Formula & Space group & Case & Theory & Remark & Result \\
\hline
a single Pt adatom on Si(111), with one H on each top Si atom & - & - & r2SCAN+rVV10 & it lies within the top layers, so is no ordinary adatom & distance to the closest Si atom at the energetically most favorable site 2.39 Å; adsorption height at the most stable site, measured from the clean surface's topmost atom -1.55 Å; unsigned Hirshfeld spin moment of the adatom in its ground-state adsorption site 0.00 Bohr magnetons \\
amorphous SiO$_{2}$ surface with an OH density of 4.1 nm⁻² & - & etch step (*O)2SiF2 + HF(g) + NH3(g) → (*O)SiF3 + *OH + NH3(g) (HF breaking the Si-O back bond, with NH3 as the proton's relay; once the site has reacted with 1 HF), one Si at the site coordinated before the step to F at 1.57 and 1.58 Å and O at 1.59 and 1.61 Å, 1.45 nm² simulation cell & transition-state theory on r2SCAN+rVV10 & this method missed its lab check on barriers; a higher saddle may lie on the way; one patch of a glass that a learned potential made; one site of one small amorphous model; the products lie above the transition state; the surface is metastable, as it has a lower form & log10 k (k in s⁻¹) at 25 °C, starting from the adsorbed state 2.7; log10 k (k in s⁻¹) at 250 °C, starting from the adsorbed state 6.8; log10 k (k in s⁻¹) at 600 °C, starting from the adsorbed state 9.0 \\
bare W(110) versus amorphous SiO2 with 4.1 OH per nm² & - & initial uptake of (ethylcyclopentadienyl)(pyrrolyl)ruthenium with no inhibitor, precursor at 10 Pa & transition-state theory on r2SCAN+rVV10 (no better than guessing on published processes) & this method missed its lab check on sticking probabilities; first steps on ideal surfaces, not a film's selectivity; one patch of a glass that a learned potential made; the limits are for a further step that takes 1 s or no time; the slab has a lower form; this approach missed its lab check on selectivity; uptake on SiO2 is rough; uptake on W(110) may be too high & lower bound on the uptake rate on W(110) relative to that on SiO$_{2}$ at 150 °C, as log10 0.0; upper limit of log10(R_W(110)/R_SiO$_{2}$) for uptake at 150 °C 7.1 \\
gaseous ZrCl(OMe)2⁺ & - & singlet, cation of: chlorodimethoxozirconium & ωB97X-D3(BJ) & - & Zr Hirshfeld charge 1.17 e; Cl Hirshfeld charge -0.12 e; Hirshfeld charge on each methoxy ligand -0.03 e \\
H-transfer step from adsorbed CHCHCHCH to the Mo(110) surface, CHCHCHCH* → CHCHCHC* + H* & - & - & rev-vdW-DF2 & this method missed its lab check & energy barrier for the surface reaction from the adsorbed initial state 0.52 eV \\
interstitial H in amorphous In-Ga-Zn oxide (In:Ga:Zn = 2:1:3) & - & - & DFT-HSE06 & a learned potential made the glass; not checked against measurements; in r2SCAN it would probably ionise first at some sites & standard deviation among sites of the lowest barrier to a single H jump between cations, q = -1 0.27 eV \\
Na on Cu's site in amorphous Cu50Ta50 & - & mean over sites & DFT-r2SCAN & not checked against measurements; a learned potential made the glass; only 2 sites gave a value; sites were chosen for an easy hop of the host's atom & binding energy of the solute–V_Cu pair at neighbouring sites (positive = bound) 0.43 eV \\
sudburyite (PdSb) & No. 194 & cell and coordinates from the r²SCAN meta-GGA & PBEsol + Boltzmann transport with a constant mean free path & the same calculation in r2SCAN missed its lab check & ordinary Hall coefficient R$_{0}$ at 295 K in a weak field parallel to a (negative for electron-like carriers) -0.607 ×10⁻¹⁰ m³/C; normal Hall coefficient at 295 K in a weak magnetic field parallel to c (negative for n-type conduction) -1.87 ×10⁻¹⁰ m³/C; directional mean of the ordinary Hall coefficient for ω$_{cτ}$ ≪ 1 at 295 K (R$_{H}$ < 0 for electrons) -1.03 ×10⁻¹⁰ m³/C \\
S vacancy near the interface of amorphous HfO$_{2}$ on single-layer WS$_{2}$ & - & in monolayer WS$_{2}$, 1.5 Å from interface 2, coordinated by 3 W & HSE06+D3(BJ) & one site in one model & spin-only total magnetic moment of the supercell, charge state 0 0.00 Bohr magnetons; R$_{min}$(W-W) across the vacancy (charge 0) 3.03 Å \\
LaIn3 & Pm-3m & r2SCAN structure & DFT-PBEsol & - & ⟨v$_{F}$⟩ 8.03 ×10⁵ m/s \\
Ge & - & Cr at a substitutional site & r2SCAN with HSE06 band edges & an unsure finite-size correction; this method missed its lab check on levels & zero-phonon transition energy for electron capture by the q = 0 defect 0.41 eV \\
rhombohedral ZnInGaO$_{4}$ & No. 160 & Cr-for-Zn substitution & DFT-HSE06 & a further charge may be stable; this method missed its lab check & minimum stable charge state 0.00 e \\
a-Si$_{2}$N$_{2}$O & - & one triplet O2 molecule, single-cell bottleneck, center-to-nearest-atom distance 1.92 Å in the pristine glass, closest approach 1.99 Å between O and Si & PBE0-D3(BJ) on r2SCAN+rVV10 geometries & not checked against measurements; a learned potential made the glass; the search can miss sites where the gas takes an electron or reacts; for the intact gas, which may also react with the glass; the gas reacts beyond the saddle; the gas is partly an ion, which semilocal DFT favours; some of the gas's spin passes to the glass & activation energy of permeability (peak of the lowest-barrier path across the glass, gas-phase reference) 2.80 eV; migration energy E$_{m}$ (deepest site to the peak of the lowest-barrier path across the glass) 3.06 eV \\
amorphous In$_{2}$O$_{3}$ & - & O atom (bonded to 3 In; 3.83 Å from the defect) at interstitial H (charge -1; as a hydroxyl; nearest metals In at 2.6 Å, In at 2.7 Å, In at 2.8 Å, In at 2.9 Å and In at 2.9 Å) & DFT-r2SCAN & such values missed their lab check; a learned potential made the glass; it may ionize in a larger cell; metals trap two of the electrons, and in HSE06 such forms are almost never as stable as charge +1; includes a lasting rearrangement of the glass & ¹⁷O quadrupolar coupling constant C_Q 4.95 MHz; asymmetry parameter of the nuclear quadrupole interaction 0.59 \\
H-transfer step from adsorbed CH$_{3}$CHC to the Ru(10-11) surface, CH$_{3}$CHC* → CH$_{2}$CHC* + H* & - & - & rev-vdW-DF2 & this method missed its lab check & energy barrier for the surface reaction from the adsorbed initial state 0.26 eV \\
gas-phase reaction MoHBr3 → MoBr2 + HBr & - & - & ωB97M-V//PBE0-D3(BJ) & not checked against measurements & molar enthalpy of reaction, Δ_rH_m, at 298 K 185.3 kJ/mol; reaction free energy at 298 K and 1 bar 140 kJ/mol; reaction free energy at 500 K and 1 bar 108 kJ/mol; reaction free energy at 700 K and 1 bar 77 kJ/mol \\
zinc-blende Si$_{0.5}$Ge$_{0.5}$ & - & Pt-for-Si substitution, atomically ordered alloy, global-minimum geometry for each charge state q & DFT-r2SCAN & the same atoms are lower as another defect; the spin is unsure; not checked against measurements & acceptor ionization energy (0/-1) 0.61 eV; rate of change with pressure of E$_{T}$ − E$_{V}$ for the (0/-1) level 3 meV/GPa; ∂(E$_{CBM}$ − ε(0/-1))/∂P -21 meV/GPa \\
gas-phase reaction Zn(NEtMe)2 + H2S → Zn(NEtMe)(SH) + HNEtMe & - & - & PBE0-D3(BJ) & not checked against measurements & molar enthalpy of reaction, Δ_rH_m, at 298 K -81.7 kJ/mol; entropy change of the reaction at 298 K and 1 bar 32 J/(mol K) \\
amorphous In-Zn oxide (In:Zn = 2:1) & - & O atom (bonded to 4 In at 2.14 to 2.28 Å) (the 2nd highest in coupling of 3 such), defect-free, quenched sample 1 & HSE06 on r2SCAN geometries & such values missed their lab check; a learned potential made the glass & ¹⁷O quadrupolar coupling constant C_Q -1.56 MHz \\
SiI$_{3}$N(CH$_{3}$)$_{2}$* → SiI$_{2}$N(CH$_{3}$)$_{2}$* + I* on the Si-terminated tetragonal WSi$_{2}$(112) surface & - & - & RPBE//rev-vdW-DF2 & not checked against measurements & Δ$_{r}$E for separately adsorbed species -1.67 eV \\
free-standing HfO$_{2}$ slab (parent phase: polar orthorhombic Pca21, orientation: (100), cation layers: 6) & - & 1 by 2 cell, nothing adsorbed on either side, c is the polar direction & HSE06 on r2SCAN+rVV10 geometries & not checked against measurements; the k-mesh can miss a band edge & VBM depth below the mean vacuum level of the two faces 8.39 eV; electron affinity averaged over both surfaces 2.98 eV; calculated electronic band gap (counting any surface states) 5.41 eV \\
loss of C$_{2}$H$_{4}$ from GaBr$_{3}$(C$_{2}$H$_{4}$) to give GaBr$_{3}$ in the gas phase & - & - & ωB97M-V//ωB97X-D3(BJ) & not checked against measurements & bond dissociation energy at 0 K 0.41 eV \\
single gas-phase pair of neutral Pd and Pb atoms & - & energies in the center-of-mass system, classical scattering by the repulsive branch of the lowest state identified & scalar-relativistic ωB97M-V & not checked against measurements & diffusion cross-section Q⁽¹⁾ at E = 100 eV 5.77 Å²; diffusion cross-section Q⁽¹⁾ at E = 300 eV 3.79 Å²; diffusion cross-section Q⁽¹⁾ at E = 1000 eV 2.18 Å²; diffusion cross-section Q⁽¹⁾ at E = 3000 eV 1.22 Å² \\
α-Al$_{2}$O$_{3}$ & - & Sb-for-Al substitution, charge -1, spin 1/2, about C3 symmetry, nucleus: Al with 6 O at 1.88 to 2.00 Å, 3.17 Å from the atom with the most spin & PBEsol on HSE06 geometries & the isotropic part lacks core polarization & a$_{iso}$(²⁷Al) 4.57 MHz; ²⁷Al dipolar hyperfine coupling b (A$_{∥}$ = a$_{iso}$ + 2b) 2.05 MHz \\